DFT results

LuSF (P4/nmm) (temperature: 300) was studied in Boltzmann equation in PET-MAD, on a structure that the potential relaxed and DFT didn't, where its mean LTC at 300 K (phonon Boltzmann equation, machine-learned force field) equals 4.72 W m⁻¹ K⁻¹, its largest principal value of the lattice thermal conductivity tensor at 300 K (machine learning interatomic potential, phonon BTE) equals 5.40 W m⁻¹ K⁻¹, its lattice thermal conductivity along the least conductive direction at 300 K (BTE, machine-learned potential) equals 3.35 W m⁻¹ K⁻¹, its ratio of largest to smallest principal lattice thermal conductivity at 300 K from the phonon Boltzmann equation with a machine-learnt potential equals 1.61, its average isotopically pure lattice thermal conductivity at 300 K (BTE, machine-learning potential) equals 4.72 W m⁻¹ K⁻¹ and its mode-averaged relative phonon linewidth ⟨Γ/ω⟩ (MLFF + BTE, 300 K) equals 2.8 %.
Within Boltzmann equation in PET-MAD, on a structure that the potential relaxed and DFT didn't, La2O2(SO4) (C2/c) (temperature: 300) is found to have a mean LTC at 300 K (phonon Boltzmann equation, machine-learned force field) of 2.73 W m⁻¹ K⁻¹, a largest principal value of the lattice thermal conductivity tensor at 300 K (machine learning interatomic potential, phonon BTE) of 3.25 W m⁻¹ K⁻¹, a lattice thermal conductivity along the least conductive direction at 300 K (BTE, machine-learned potential) of 1.71 W m⁻¹ K⁻¹, a ratio of largest to smallest principal lattice thermal conductivity at 300 K from the phonon Boltzmann equation with a machine-learnt potential of 1.90, an average isotopically pure lattice thermal conductivity at 300 K (BTE, machine-learning potential) of 2.75 W m⁻¹ K⁻¹ and a mode-averaged relative phonon linewidth ⟨Γ/ω⟩ (MLFF + BTE, 300 K) of 3.3 %.
Within Boltzmann equation in PET-MAD, on a structure that the potential relaxed and DFT didn't, NbOI2 (C2) (temperature: 300) is found to have a mean LTC at 300 K (phonon Boltzmann equation, machine-learned force field) of 8.38 W m⁻¹ K⁻¹, a largest principal value of the lattice thermal conductivity tensor at 300 K (machine learning interatomic potential, phonon BTE) of 14.25 W m⁻¹ K⁻¹, a lattice thermal conductivity along the least conductive direction at 300 K (BTE, machine-learned potential) of 0.53 W m⁻¹ K⁻¹, a ratio of largest to smallest principal lattice thermal conductivity at 300 K from the phonon Boltzmann equation with a machine-learnt potential of 26.93, an average isotopically pure lattice thermal conductivity at 300 K (BTE, machine-learning potential) of 8.39 W m⁻¹ K⁻¹ and a mode-averaged relative phonon linewidth ⟨Γ/ω⟩ (MLFF + BTE, 300 K) of 1.3 %.
Rb2SnP2 (Ibam) (temperature: 300) was studied in Boltzmann equation in PET-MAD, on a structure that the potential relaxed and DFT didn't, where its mean LTC at 300 K (phonon Boltzmann equation, machine-learned force field) equals 0.83 W m⁻¹ K⁻¹, its largest principal value of the lattice thermal conductivity tensor at 300 K (machine learning interatomic potential, phonon BTE) equals 1.44 W m⁻¹ K⁻¹, its lattice thermal conductivity along the least conductive direction at 300 K (BTE, machine-learned potential) equals 0.42 W m⁻¹ K⁻¹, its ratio of largest to smallest principal lattice thermal conductivity at 300 K from the phonon Boltzmann equation with a machine-learnt potential equals 3.41, its average isotopically pure lattice thermal conductivity at 300 K (BTE, machine-learning potential) equals 0.84 W m⁻¹ K⁻¹ and its mode-averaged relative phonon linewidth ⟨Γ/ω⟩ (MLFF + BTE, 300 K) equals 4.5 %.